DFT results

monoclinic Pd3Pt2Fe4 (space group C2/m), (100) surface plane, 8.0 Å thick by PBEsol+SOC => net magnetic moment 1.57 μB per atom
Co4Ni2Zn2C (space group P4/mmm) by DFT (r2SCAN) => net magnetic moment 0.47 μB per atom
tetragonal Al2Cu2Co (space group I4mm) by DFT (PBEsol) => net magnetic moment 0.07 μB per atom
cubic TmMg (space group Pm-3m), (110) surface plane, 5.4 Å thick by DFT (r2SCAN) => net magnetic moment 0.71 μB per atom
orthorhombic Pd2Ag6Ru (space group Immm) by optB88-vdW => net magnetic moment 0.20 μB per atom
LiNd2O3H (space group Immm), (010) surface, 5.5 Å film by hybrid DFT (HSE06) => net magnetic moment 0.86 μB per atom
tetragonal Co4TiLiSi2 (space group P4/mmm) by DFT (PBEsol) => net magnetic moment 0.11 μB per atom
CoMn2S4 (space group C2/m) by DFT (PBEsol) (remark: not the ground state) => net magnetic moment 0.40 μB per atom